Simulation summary

harmonic transition-state theory on optB88-vdW//rev-vdW-DF2 predicts that SiH3I* dissociation to SiH2I* + H* on the NiSi(111) surface exposing both Ni and Si (remark: the same calculation in rev-vdW-DF2 missed its lab check on barriers; DFT didn't follow the whole path) has a log10 of the forward rate constant in s⁻¹ (200 °C) of 8.5, a log10 of the forward rate constant in s⁻¹ (300 °C) of 9.0, a log10 of the forward rate constant in s⁻¹ (400 °C) of 9.4, a log10 of the backward rate constant in s⁻¹ (300 °C, per site at unit coverages) of -1.1 and a log10 of the reaction probability per collision from the gas (300 °C) of -1.8.
RPBE//r2SCAN+rVV10 predicts that the reaction Zn(CH3)* + F* + Al(CH3)3(g) → Zn(CH3)2* + AlF(CH3)2(g) at a top Zn atom (originally bonded to 5 F) on (110)-oriented ZnF2 surface (simulation cell with a 1.65 nm² cross-section parallel to the surface) (remark: not checked against measurements; a state may be metastable) has a reaction energy of the ligand's uptake of 0.54 eV.
rev-vdW-DF2//r2SCAN+rVV10 gives the reaction Ru(acac)2(CO)2 → Ru(acac)2(CO)* + CO (Ru(acac)2(CO)2 = bis(acetylacetonato)dicarbonylruthenium) at a full inhibitor layer of bis(dimethylamino)dimethylsilane (bound by SiMe2(NMe2)2 + H* → SiC4H12N* + C2H7N; 2.1 per nm²), less one molecule per cell, on a-SiO2 (4.1 OH/nm²) (cell footprint 1.45 nm²) (remark: not checked against measurements; one patch of a glass that a learned potential made; the reference layer relaxed to a lower form; the slab has a lower form) a reaction energy (from the separated reactants to the adsorbed products) of 0.93 eV and a reaction energy (from the separated reactants to the separated products) of 1.12 eV.
DFT (LDA) predicts that the polar Pca2₁ phase of HfO2 with 6.25 cat.% Pr and compensating vacancies on 1.56% of O sites (zero stress, one Hf30Pr2O63 special quasirandom structure (SQS)) has a mean static permittivity (at fixed strain) of 21.8, a static permittivity along the long axis a (at fixed strain) of 19.5, a static permittivity along b (at fixed strain) of 23.5 and a static permittivity along the polar axis c (at fixed strain) of 22.5.
r2SCAN with HSE06 band edges predicts that As_O in Hf1 O4 Zr1 in Cmmm (Wyckoff site 4g with 1 Hf and 2 Zr neighbors at an average distance of 2.10 Å) (remark: an unsure finite-size correction; the host's gap may be too narrow; this method missed its lab check) has a transition level above valence band (+5/+3) of 2.58 eV and a transition level below conduction band (+5/+3) of 2.72 eV.
optB88-vdW//rev-vdW-DF2 gives SiF2 on the Si/Ti-terminated (0001) surface of Ti5Si3 (remark: the same calculation in rev-vdW-DF2 missed its lab check on binding energies; the program warned about an electronic state) a harmonic free energy of adsorption at 10 Pa (200 °C) of -1.31 eV, a harmonic free energy of adsorption at 10 Pa (300 °C) of -1.05 eV and a harmonic free energy of adsorption at 10 Pa (400 °C) of -0.78 eV.
r2SCAN with semicore states gives an O atom (bonded to 4 In at 2.17 to 2.40 Å) in a-InGaZnO (In:Ga:Zn = 3:1:1) (sample 3, generated by quenching, no defect introduced) (remark: such values missed their lab check; a learned potential made the glass) a quadrupole coupling C_Q of ¹⁷O of 2.94 MHz.
LC-ωPBE-D3(BJ)/SMD//B3LYP-D4 with no outer waters and a literature proton hydration energy predicts that the aqueous equilibrium [VO(OH)(H2O)4]⁺ ⇌ [VO(OH)2(H2O)2] + H2O + H⁺ (remark: the same calculation in ωB97M-V/SMD missed its lab check; the method's mean absolute error on like measurements is 4.1 log units) has a pKa at 25 °C of 2.8.
PBEsol on rescaled r2SCAN geometries predicts that a freestanding 3.96-nm-thick (110)-oriented thin film of Al2 Cu1 in I4/mcm (37 atomic layers, symmetric Al termination, as-cut d12 = 1.35 Å to the subsurface Al layer, T = 300 K, I ∥ [1-1-1]) (remark: not checked against measurements) has a ballistic conductance per width of 40.9 G₀/nm, a ballistic conductance per cross-sectional area of 0.800 ×10¹⁵ S/m², a ratio to the bulk's ballistic conductance per area of 0.814 and a ratio to the bulk's conductivity (at the same constant relaxation time) of 0.654.
HSE06 on r2SCAN+rVV10 geometries gives a free-standing (001) film of 6 cation layers cut from polar orthorhombic (Pca21) HfO2 (polar axis c, 1×2 cell, with 1 × (F⁻ added on the positive face and O replaced by F on the negative face) per 52 Å² cell) (remark: not checked against measurements; includes the effect of the field from its faces' net charge; rough, as the bare film leaves this phase) an energy change from the bare film (per pair of charges put on the faces, taking up HF and giving off H2O, negative if favorable) of 0.345 eV.
DFT-HSE06 predicts that L10 PtZn in P4/mmm (remark: not checked against measurements) has a ballistic conductance per area (across the (001) plane) of 0.862 ×10¹⁵ S/m², a ballistic conductance per area (across the (100) plane) of 0.644 ×10¹⁵ S/m², a ballistic conductance per area (across the (110) plane) of 0.586 ×10¹⁵ S/m², a ballistic conductance per area (across the (101) plane) of 0.712 ×10¹⁵ S/m², a ballistic conductance per area (across the (111) plane) of 0.665 ×10¹⁵ S/m² and a ballistic conductance per area (mean over all planes) of 0.693 ×10¹⁵ S/m².
r2SCAN with semicore states predicts that an O atom (bonded to 3 In and 1 Zn at 2.00 to 2.37 Å) in amorphous In-Ga-Zn oxide (In:Ga:Zn = 2:2:1) (defect-free, quenched sample 7) (remark: such values missed their lab check; a learned potential made the glass) has a quadrupole coupling C_Q of ¹⁷O of -1.49 MHz.
DFT-HSE06 predicts that O at an interstitial site in amorphous In-Ga-Zn oxide (In:Ga:Zn = 1:4:1 at. ratio) (at a site where it rests at charge 0 as a peroxide ion, with O bonded to Ga at 1.85 Å, and O bonded to Ga at 1.87 Å, Ga at 2.26 Å) (remark: a learned potential made the glass; not checked against measurements, and a related check on crystals missed; the RPA puts such levels lower in energy; one site in one model; includes a lasting rearrangement of the glass) has a transition level below conduction band (0/-2) of 1.42 eV.
rev-vdW-DF2//r2SCAN+rVV10 gives the reaction Ge (second layer) + Si (top layer) → Ge (top layer) + Si (second layer) (direct exchange between the top two layers; the two bonded atoms swap places directly, with no adatom or vacancy to help) on chlorine-passivated silicon (001) surface with 2×1 periodicity (cell cross-section 2.36 nm² parallel to the surface) (remark: not checked against measurements) an activation barrier of 3.21 eV and a reverse barrier of 2.90 eV.
harmonic transition-state theory on optB88-vdW//rev-vdW-DF2 predicts that the step in which adsorbed WCl5 and adsorbed Zn react to give adsorbed WCl4 and adsorbed ZnCl on W(110) (remark: the same calculation in rev-vdW-DF2 missed its lab check on barriers; only an estimate, as no saddle converged) has a log10 of the forward rate constant in s⁻¹ (200 °C, per site at unit coverages) of 12.1, a log10 of the forward rate constant in s⁻¹ (300 °C, per site at unit coverages) of 12.1, a log10 of the forward rate constant in s⁻¹ (400 °C, per site at unit coverages) of 12.2 and a log10 of the backward rate constant in s⁻¹ (300 °C, per site at unit coverages) of 8.6.
DFT-HSE06 gives N_O in monoclinic Ga2O3 (charge 0, spin 1/2, on the O site with 3 Ga at a mean 1.87 Å, about Cs symmetry, nucleus: O with 3 Ga at 1.84 to 1.95 Å, 2.95 Å from the atom with the most spin) a net p spin on the atom (in its PAW sphere) of 0.019 electrons.
ωB97M(2)//PBE0-D3(BJ) gives the gas-phase reaction Se(SiMe3)2 + H2O → Se(SiMe3)(OH) + SiHMe3 (remark: not checked against measurements; the barrier from the reactants' complex may be much higher) an activation enthalpy at 298 K (one step, from separated reactants) of 402.5 kJ/mol.
r2SCAN on HSE06 geometries gives interstitial F next to interstitial F in InGaZnO4 in P2/m (Ga and Zn ordered in rows, charge -1, spin 1/2, about Cs symmetry) (remark: this charge is never the stable one) a net spin on all the F atoms of 0.01 electrons, a net spin on all the Ga atoms of -0.02 electrons, a net spin on all the In atoms of 0.00 electrons, a net spin on all the O atoms of 0.98 electrons and a net spin on all the Zn atoms of 0.03 electrons.
HSE06 on r2SCAN geometries gives an In atom (with a share of the trapped electrons; neighbours O at 2.12, 2.16 and 2.19 Å; nearest metal Zn at 2.78 Å; 2.99 Å from the defect) at interstitial H (charge -1; as a hydroxyl; nearest metals Zn at 2.5 Å, In at 2.6 Å, In at 2.8 Å, In at 2.9 Å and In at 2.9 Å) in a-InZnO (In:Zn = 5:1) (remark: such values missed their lab check, which had only other elements; a learned potential made the glass; it may ionize in a larger cell; metals trap two of the electrons, and in HSE06 such forms are almost never as stable as charge +1; includes a lasting rearrangement of the glass) a quadrupole coupling C_Q of ¹¹⁵In of -277 MHz and a field-gradient asymmetry η of 0.12.
HISS gives O at an interstitial site in amorphous In-Ga-Zn oxide (In:Ga:Zn = 4:2:3 at. ratio) (site with a peroxide configuration at q = 0, O–Ga = 1.92 Å and O–Zn = 2.08 Å on one O, O–Zn = 1.94 and 1.99 Å on the other) (remark: a learned potential made the glass; not checked against measurements, and a related check on crystals missed; a single hole may be bound too weakly; one site in one model) a transition level below conduction band (0/-1) of 0.83 eV, a transition level below conduction band (-1/-2) of 1.67 eV, a transition level above valence band (0/-1) of 2.36 eV and a transition level above valence band (-1/-2) of 1.52 eV.
PBEsol ΔSCF on r2SCAN+rVV10 geometries gives a surface Al atom (bonded to 3 O, and to Se of the adsorbate; 0.6 Å above the adsorbate-free surface's top heavy atom) beside reacted H2Se (split into HSe (on Al) and H (on O)) on bare α-Al2O3(0001) (coverage 0.73 per nm²) (remark: its lab check passed, but had no case like this; other products may be lower) a core-level Al 2p3/2 binding-energy shift (relative to the substrate's own line) of -0.21 eV.
RPBE//rev-vdW-DF2 predicts that the Ru(0001) surface reaction H* + Al(CH3)* → CH4* + Al* (remark: this method puts whole depositions too far uphill) has a reaction energy (each species adsorbed separately) of 0.71 eV.
rev-vdW-DF2 gives an adlayer of NH3 on Al/Rh-terminated RhAl(110) (1.01 nm² cell) (remark: not checked against measurements; at best metastable in rev-vdW-DF2) a mean adsorption energy per adsorbate (negative if bound) (5.9 per nm²) of -0.52 eV.
r2SCAN+rVV10 gives the reaction Si-O + NH3 → Si-NH2 + H-O of one molecule with one Si-O bond in phosphorus-doped oxide (PSG) with 1 P per 8 Si (Si32P4O74 cell) (at the TS for cleavage of one typical Si–O bond (length 1.62 Å, Si–O–Si angle 131°, Si center bound to 4 O, departing O to 2 Si)) (remark: the glass is a bond-switching model) a Bader charge of the attacked Si of 3.21 e, a Bader charge of the leaving O of -1.53 e, a Bader charge of the molecule's N of -1.59 e and a Bader charge of the transferred H of 0.56 e.